DFT results

Formula	Symmetry	Case	Method	Result
ordered Sn0.25Si0.25Ge0.5	#157	-	DFT-PBEsol	density of states N(E) averaged over approximately EF ± 0.4 eV 0.096 states/eV per atom; enthalpy of mixing ΔH_mix from the P3m1 end members SnGe3 and SnSi3 4.064 meV/atom
ScCu3In2O6	#12	-	DFT-PBEsol	calculated Eg^dir 1.113 eV
Sc2AlN3	P21/m	-	DFT-PBEsol	average volume per atom 10 A^3/atom
KNaMg2F6	P4/mmm	O substituting for F (2-fold site), 16.7% O	DFT (LDA)	net magnetic moment of the simulation cell (spin only) 1 μB; maximum local spin moment 0.716 μB